Simulation summary

Compound & System & Functional & Remark & Result \\
\hline
aqueous oxidation of the Si-Si bond of Si(OH)-Si at a corner of a ten-atom cage cut from silicon and capped with H, as on a (111) face (a cluster model of silicon) by H2SO5 & 1 mol dm⁻³ preassociated etchant, 3 further water molecules treated explicitly, oxidation in more than one elementary step & ωB97M-V/C-PCM//B3LYP-D4 & this method missed its lab check & Gibbs free energy barrier at 25 °C (largest rise from the reactants or any preceding minimum) 99.2 kJ mol⁻¹; base-10 logarithm of the per-bond Eyring rate in s⁻¹ at 25 °C and a pre-associated etchant concentration of 1 mol L⁻¹ -4.6 \\
H2F3⁻-induced splitting of the Si–N bond of the water-solvated silicon nitride cluster Si(OH)3-NHSi(OH)3 & extra explicit waters: 3, etchant: 1 M, mechanism: associative & ωB97M-V/SMD//B3LYP-D4 & this method missed its lab check; ωB97M-V's Si-N barriers are far below those from measured etch rates & Gibbs free energy barrier at 25 °C (largest rise from the reactants or any preceding minimum) 37.4 kJ mol⁻¹; lg(k/s⁻¹) per bond from Eyring theory at 25 °C and c(etchant) = 1 mol/L 6.2; log10 of the dilute-limit bimolecular TST rate constant per bond in M⁻¹ s⁻¹ at 25 °C 6.2 \\
the aqueous oxidation of the Si-H bond of SiH3-H by H2O2 with HCl & 3 further explicit waters, etchant at 1 mol/L, its parts already together, one-step oxidation & LC-ωPBE-D3(BJ)/SMD//B3LYP-D4 & this method missed its lab check & Gibbs free energy barrier at 25 °C (largest rise from the reactants or any preceding minimum) 166.2 kJ mol⁻¹; base-10 logarithm of the per-bond Eyring rate in s⁻¹ at 25 °C and a pre-associated etchant concentration of 1 mol L⁻¹ -16.3 \\
the aqueous oxidation of the Si-Si bond of SiH2(OH)-SiH3 (a cluster model of silicon) by H2O2 with NH3 & 3 further explicit waters, etchant at 1 mol/L, its parts already together, multistep oxidation & ωB97M-V/SMD//B3LYP-D4 & this method missed its lab check & Gibbs free energy barrier at 25 °C (largest rise from the reactants or any preceding minimum) 51.1 kJ mol⁻¹; base-10 logarithm of the per-bond Eyring rate in s⁻¹ at 25 °C and a pre-associated etchant concentration of 1 mol L⁻¹ 3.8 \\
In–O bond cleavage in In(OH)$_2$(H$_2$O)-OIn(OH)$_2$(H$_2$O) (In$_2$O$_3$ cluster model) by HF$_2$⁻ and NH$_4$⁺ in aqueous solution & extra explicit H2O: 3, etchant: 1 mol/L, preassociated, pathway: metal binds incoming ligand first & PBE0-D3(BJ)/SMD//B3LYP-D4 & this method missed its lab check; the metal has fewer neighbors than in many solids, so may react far more easily than its film; the metal may hold too few waters; ωB97M-V's barriers on metals are below measured ones; forms with a further bridge, which can be much lower, were left out & ΔG‡(25 °C, largest rise from reactants or any earlier minimum, incl. off-path) 46.2 kJ mol⁻¹; base-10 logarithm of the per-bond Eyring rate in s⁻¹ at 25 °C and a pre-associated etchant concentration of 1 mol L⁻¹ 4.7 \\
oxidative attack of aqueous ClO⁻ on the Si–Ge bond of the SiH(OH)$_2$–GeH$_3$ cluster model of SiGe & explicit solvation by 3 further H2O, 1 mol/L etchant, a pathway other than the lowest identified, oxidation proceeding in one step & ωB97M-V/SMD//B3LYP-D4 & this method missed its lab check; only the oxidant's O transfer was searched, and its Cl transfer may be much faster; ωB97M-V's barriers for Ge and SiGe are far above those from measured etch rates & Gibbs free energy barrier at 25 °C (largest rise from the reactants or any preceding minimum) 35.6 kJ mol⁻¹ \\
the aqueous cleavage of the W-O bond of WO2(OH)-OWO2OH (a cluster model of WO3) by F⁻ & 2 further explicit waters, etchant at 1 mol/L, a path on which the metal first binds the new group & ωB97M-V/C-PCM//B3LYP-D4 & this method missed its lab check; the metal has fewer neighbors than in many solids, so may react far more easily than its film; the metal may hold too few waters; ωB97M-V's barriers on metals are below measured ones; forms with a further bridge, which can be much lower, were left out & Gibbs free energy barrier at 25 °C (largest rise from the reactants or any preceding minimum) 33.8 kJ mol⁻¹; lg(k/s⁻¹) per bond from Eyring theory at 25 °C and c(etchant) = 1 mol/L 6.9 \\
NH$_2$O⁻-mediated Ge–Si bond scission in the SiGe model cluster Ge(SiH$_3$)$_3$-SiH$_3$ in water & 3 additional explicit H₂O, etchant at 1 mol L⁻¹, alternative pathway (direct, no adduct) rather than the lowest found & ωB97M-V/SMD//B3LYP-D4 & this method missed its lab check; ωB97M-V's barriers for Ge and SiGe are far above those from measured etch rates & Gibbs free energy barrier at 25 °C (largest rise from the reactants or any preceding minimum) 146.1 kJ mol⁻¹ \\
aqueous cleavage of the Si-O bond of Si(OH)-O at a corner of the cube Si8O12, whose other corners bear H (a cluster model of SiO2) by water (helped by H3PO4) & 3 additional explicit H₂O, etchant at 1 mol L⁻¹, alternative pathway (direct, no adduct) rather than the lowest found & PBE0-D3(BJ)/SMD//B3LYP-D4 & this method missed its lab check & Gibbs free energy barrier at 25 °C (largest rise from the reactants or any preceding minimum) 97.1 kJ mol⁻¹ \\
cleavage of the Si–N bond by HF in water for the SiF$_3$-NHBH$_2$ cluster model of SiBN & 3 extra explicit H2O, [etchant] = 1 M, associative pathway & ωB97M-V/C-PCM//B3LYP-D4 & this method missed its lab check; ωB97M-V's Si-N barriers are far below those from measured etch rates & Gibbs free energy barrier at 25 °C (largest rise from the reactants or any preceding minimum) 54.9 kJ mol⁻¹; lg(k/s⁻¹) per bond from Eyring theory at 25 °C and c(etchant) = 1 mol/L 3.2 \\
the aqueous cleavage of the Ge-H bond of GeH(SiH3)2-H (a cluster model of SiGe) by OH⁻ with N(CH3)4⁺ & 3 further explicit waters, etchant at 1 mol/L, its parts already together, an alternative to the lowest path found, direct path with no adduct & r2SCAN-D4/SMD//B3LYP-D4 & this method missed its lab check; ωB97M-V's barriers for Ge and SiGe are far above those from measured etch rates & Gibbs free energy barrier at 25 °C (largest rise from the reactants or any preceding minimum) 115.1 kJ mol⁻¹ \\
aqueous cleavage of the Si-Si bond of Si(OH)-Si across the dimer of a nine-atom cage cut from Si(100) and capped with H (a cluster model of silicon) by F⁻ & 3 extra explicit H2O, [etchant] = 1 M, associative pathway & PBE0-D3(BJ)/SMD//B3LYP-D4 & this method missed its lab check & Gibbs free energy barrier at 25 °C (largest rise from the reactants or any preceding minimum) 46.2 kJ mol⁻¹; lg(k/s⁻¹) per bond from Eyring theory at 25 °C and c(etchant) = 1 mol/L 4.7 \\